Hf2ZrNi4Bi2Sb2 (I-42m) by DFT-HSE06 → theoretical energy gap 0.60 eV
InCr(BF4)F2 (P1) by GW (G0W0@r2SCAN) → theoretical energy gap 5.05 eV
Ti4In3 (P6/mmm) by DFT-r2SCAN → theoretical energy gap 0.00 eV
Li3Ag5F8 (R-3m) by DFT-HSE06 → theoretical energy gap 1.39 eV
Cs2KCmF6 (P-1) by DFT-HSE06 → theoretical energy gap 6.03 eV
Ca3Ag2Sn4 (C2/m) by DFT-r2SCAN → theoretical energy gap 0.00 eV
Ba2SiPo2S2 (P21/m) by DFT-HSE06 → theoretical energy gap 1.53 eV
Au7Ga5 (P-1) by DFT-r2SCAN → theoretical energy gap 0.00 eV
Cs2Au2VTe4 (C222) by DFT-HSE06 → theoretical energy gap 0.79 eV
NaEuGdH6 (P3) by DFT-HSE06 → theoretical energy gap 1.71 eV
KHgF6 (P-1) by DFT-HSE06 → theoretical energy gap 2.14 eV
Ti2CuBi3 (P-4m2) by DFT-HSE06 → theoretical energy gap 0.00 eV